At the transition-state theory on optB88-vdW//r2SCAN+rVV10 level, the reaction Zr(NMe2)4 → C8H23N4Zr* + H* (by C-H scission; Zr(NMe2)4 = tetrakis(dimethylamido)zirconium) at a full inhibitor layer of acetic acid (bound by AcOH → C2H3O2* + ½ H2; 7.4 per nm²), less one molecule per cell, on clean W(110) (lateral cell area 1.48 nm², under 10 Pa of gas) (remark: not checked against measurements; a product has no bond to the surface, and might desorb; an unconfirmed saddle; with estimated vibrations) shows a log10 of the reverse rate constant in s⁻¹ at 250 °C of 4.5.